First-principles data

Q: What does r2SCAN molecular dynamics give for the recoil ejection of HfCl from the surface of aminated monoclinic HfO2(001), with 3.8 bridging NH2 and 3.8 bridging OH per nm², then modified (NH2 replaced by Cl: 0.9 per nm²) (HfCl with 5 Hf-O bonds to the surface given 17.14 eV of translational energy straight out along the normal, its Hf starting 2.54 Å under the highest atom, single run in a 1.06 nm² cell at 0 K) (remark: may be off, as the trajectory didn't conserve energy well)?
A: The potential energy gain after 13.3 fs is 1.32 eV, the potential energy gain after 26.8 fs is 3.02 eV, the potential energy gain after 43.3 fs is 4.83 eV, the potential energy gain after 58.3 fs is 6.42 eV, the potential energy gain after 77.8 fs is 8.00 eV and the potential energy gain after 97.3 fs is 9.44 eV.